SevenNet-l3i5 (machine-learned potential) predicts that ordered NiGe0.25Si0.75 in Pm, #6 (+1.2% biaxial strain in the (010) plane) has a total energy per atom referenced to zero strain of 1.084 meV per atom and a mean in-plane normal stress in the tension-positive convention of 1.127 GPa.
PBE predicts that NiAs-type AsTi has a ρ0 × λ (∥ c) of 9.283 10⁻¹⁶ Ω m².
PBEsol predicts that zinc-blende GaP (-1% biaxial strain in the (110) plane) has a hole effective mass (harmonic mean over directions) of 0.213 m0, a total energy per atom referenced to zero strain of 2.540 meV per atom and a mean in-plane normal stress in the tension-positive convention of -1.909 GPa. Measurements on unstrained GaP (F-43m) find a hole mass of 0.67 m_e (300 K).
TPSS gives SbNbO4 in Pnna (remark: doubtful: it includes the strain energy of another functional's geometry) a formation energy from the elements of -2.17 eV per atom.
PBEsol+D3(BJ) gives zinc-blende InP in F-43m, #216 (+1% biaxial strain in the (001) plane) a frequency of the lowest Γ-point optical mode (negative values denote imaginary frequencies) of 305.5 cm-1.
LDA gives Ni7Ru in Im-3m a magnetic moment of 0.00 μB per atom.
PBEsol gives ordered Sc0.75Al0.25N in R-3m, #166 an atomic volume of 10.4 Å³/atom.
PBE predicts that K3Au3Sb2 in R-3m (-0.75% uniaxial strain along [0001]) has a strain averaged over the two transverse directions of 0.269 %.